First-principles data

Calculations on the reaction Al(CH2CHCH2)Cl* → Al(CH2CHCH2)* + Cl* on Al/Ir-terminated IrAl(110) with harmonic transition-state theory on r2SCAN+rVV10//rev-vdW-DF2 (remark: the same calculation in rev-vdW-DF2 missed its lab check on barriers) yield a log10 of the forward rate constant in s⁻¹ (200 °C) of 2.6, a log10 of the forward rate constant in s⁻¹ (300 °C) of 4.6, a log10 of the forward rate constant in s⁻¹ (400 °C) of 6.0 and a log10 of the backward rate constant in s⁻¹ (300 °C, per site at unit coverages) of 11.8.
With harmonic transition-state theory on optB88-vdW//rev-vdW-DF2, we obtain for the reaction NO* → N* + O* on Si-terminated Mo3Si(110) (remark: the same calculation in rev-vdW-DF2 missed its lab check on barriers; the saddle has no imaginary mode on a rigid slab) a log10 of the forward rate constant in s⁻¹ (200 °C) of 9.6, a log10 of the forward rate constant in s⁻¹ (300 °C) of 10.0, a log10 of the forward rate constant in s⁻¹ (400 °C) of 10.3 and a log10 of the backward rate constant in s⁻¹ (300 °C, per site at unit coverages) of -8.2.
With harmonic transition-state theory on r2SCAN+rVV10//rev-vdW-DF2, we obtain for the reaction CH3CCH* → CH3CC* + H* on Ru(10-15) (remark: the same calculation in rev-vdW-DF2 missed its lab check on barriers) a log10 of the forward rate constant in s⁻¹ (200 °C) of 12.4, a log10 of the forward rate constant in s⁻¹ (300 °C) of 12.6, a log10 of the forward rate constant in s⁻¹ (400 °C) of 12.7, a log10 of the backward rate constant in s⁻¹ (300 °C, per site at unit coverages) of 6.8 and a log10 of the reaction probability per collision from the gas (300 °C) of 0.0.
Calculations on the reaction Mo(NH3)(CO)* → Mo(NH2)(CO)* + H* on Mo/N-terminated β-Mo2N(001) with harmonic transition-state theory on optB88-vdW//rev-vdW-DF2 (remark: the same calculation in rev-vdW-DF2 missed its lab check on barriers) yield a log10 of the forward rate constant in s⁻¹ (200 °C) of 2.6, a log10 of the forward rate constant in s⁻¹ (300 °C) of 4.2, a log10 of the forward rate constant in s⁻¹ (400 °C) of 5.3 and a log10 of the backward rate constant in s⁻¹ (300 °C, per site at unit coverages) of -2.9.
With harmonic transition-state theory on RPBE//rev-vdW-DF2, we obtain for NH$_2$NH* dissociation into NH$_2$* and NH* on Cu(111) a log10 of the forward rate constant in s⁻¹ (200 °C) of 4.2, a log10 of the forward rate constant in s⁻¹ (300 °C) of 5.9, a log10 of the forward rate constant in s⁻¹ (400 °C) of 7.1 and a log10 of the backward rate constant in s⁻¹ (300 °C, per site at unit coverages) of 0.0.
With harmonic transition-state theory on optB88-vdW//rev-vdW-DF2, we obtain for the reaction Co(acac)* → Co(CH3C(O)CHC(CH2)O)* + H* on Co/Si-terminated CoSi(100) (acac: acetylacetonate) (remark: the same calculation in rev-vdW-DF2 missed its lab check on barriers) a log10 of the forward rate constant in s⁻¹ (200 °C) of 3.5, a log10 of the forward rate constant in s⁻¹ (300 °C) of 5.1, a log10 of the forward rate constant in s⁻¹ (400 °C) of 6.2 and a log10 of the backward rate constant in s⁻¹ (300 °C, per site at unit coverages) of 6.5.
With harmonic transition-state theory on RPBE//rev-vdW-DF2, we obtain for CH$_3$CHCHC(CH$_3$)O(ads) → CH$_3$CCHC(CH$_3$)O(ads) + H(ads) on Al$_3$Sc(111) with mixed Al/Sc termination a log10 of the forward rate constant in s⁻¹ (200 °C) of 4.5, a log10 of the forward rate constant in s⁻¹ (300 °C) of 6.0, a log10 of the forward rate constant in s⁻¹ (400 °C) of 7.1, a log10 of the backward rate constant in s⁻¹ (300 °C, per site at unit coverages) of 4.6 and a log10 of the reaction probability per collision from the gas (300 °C) of -6.4.
Calculations on the bond-breaking step MoO$_2$F$_2$* → MoO$_2$F* + F* on boron-precovered molybdenum (110), 23.2 B nm⁻² (slab area 1.12 × 10⁻¹⁴ cm² per cell) with harmonic transition-state theory on r2SCAN+rVV10//rev-vdW-DF2 (remark: the same calculation in rev-vdW-DF2 missed its lab check on clean surfaces' barriers; may be too fast, as any rise to the separated fragments isn't counted) yield a log10 of the forward rate constant in s⁻¹ (200 °C) of 9.4, a log10 of the forward rate constant in s⁻¹ (300 °C) of 9.8, a log10 of the forward rate constant in s⁻¹ (400 °C) of 10.1 and a log10 of the reaction probability per collision from the gas (300 °C) of -2.4.